Ru(0001) with 1/4 ML of substitutional Ti in the topmost layer / r2SCAN+rVV10 (remark: the added element's arrangement is assumed) / d-band centre of top-layer Ru relative to the Fermi level -1.41 eV / d-band centre of top-layer Ti relative to the Fermi level 1.00 eV
one layer of pseudomorphic Ru on Mo(110) / r2SCAN+rVV10 (remark: the added element's arrangement is assumed) / d-band centre of top-layer Ru relative to the Fermi level -1.28 eV